DFT results

Ca2CdO2I2 (C2/m, monoclinic) by SevenNet-0 (machine-learned potential) (remark: without LO-TO splitting) => highest zone-center phonon frequency 469 cm⁻¹
Co2Ag2Cu (I4mm, tetragonal) by EAM (force field) (remark: without LO-TO splitting) => highest zone-center phonon frequency 262 cm⁻¹
In3Ga3Al4P6Bi4 (Cm, monoclinic) by PET-OMat-S (machine-learned potential) (remark: without LO-TO splitting) => highest zone-center phonon frequency 406 cm⁻¹
Fe14AlGe (Cmmm, orthorhombic) by DFT (PBEsol) (remark: without LO-TO splitting) => highest zone-center phonon frequency 406 cm⁻¹
GaAlAsSb (P3m1, trigonal) by PET-OMAD-S (machine-learned potential) (remark: without LO-TO splitting) => highest zone-center phonon frequency 343 cm⁻¹
Ta3NbC4 (Fmm2, orthorhombic) by PET-OMat-S (machine-learned potential) (remark: without LO-TO splitting) => highest zone-center phonon frequency 574 cm⁻¹
Ta3W2Co (Cmmm, orthorhombic) by PET-OMat-S (machine-learned potential) (remark: without LO-TO splitting) => highest zone-center phonon frequency 199 cm⁻¹
MgCdCl2 (C2/m, monoclinic) by rVV10 (remark: without LO-TO splitting) => highest zone-center phonon frequency 356 cm⁻¹
Li4FeAs2 (Immm, orthorhombic) by DFT (LDA) (remark: without LO-TO splitting) => highest zone-center phonon frequency 385 cm⁻¹
Ti5Co4Al (P4/mmm, tetragonal) by DFT (LDA) (remark: doubtful: it relaxed to a cell whose proportions differ from the given one's by over 8%; without LO-TO splitting) => highest zone-center phonon frequency 312 cm⁻¹
C7H6N4S (P-1, triclinic) by PET-OMat-S+D3(BJ) (machine-learned potential) (remark: without LO-TO splitting) => highest zone-center phonon frequency 3076 cm⁻¹
Sr2ScTaO6 (P4/mmm) by SevenNet-0 (machine-learned potential) (remark: without LO-TO splitting) => highest zone-center phonon frequency 772 cm⁻¹
In5Sn3 (P4/mmm, tetragonal) by PET-OMAD-S (machine-learned potential) (remark: doubtful: it relaxed to a cell whose proportions differ from the given one's by over 8%; without LO-TO splitting) => highest zone-center phonon frequency 109 cm⁻¹
Hf2TiMoO8 (C2/m, monoclinic) by PET-OMat-S (machine-learned potential) (remark: without LO-TO splitting) => highest zone-center phonon frequency 760 cm⁻¹
CrNi6Bi (P4/mmm, tetragonal) by MACE-MPA-0 (machine-learned potential) (remark: without LO-TO splitting) => highest zone-center phonon frequency 241 cm⁻¹
HfZrPtCo (F-43m, cubic) by DFT (PBEsol) (remark: without LO-TO splitting) => highest zone-center phonon frequency 184 cm⁻¹